DFT results

formula	functional	remark	shortest Ti–Si bond length between adsorbate and surface [Å]	nearest-neighbor distance from adsorbate Ti to surface Ti [Å]	shortest Cl–Ti bond length between adsorbate and surface [Å]	d_max(Ti-Cl) within the adsorbate [Å]
TiCl3 on the silicon-terminated (021) surface of C49-phase TiSi2 (lattice parameters a < c < b)	rev-vdW-DF2	the surface itself rearranges	2.50	3.18	2.54	2.46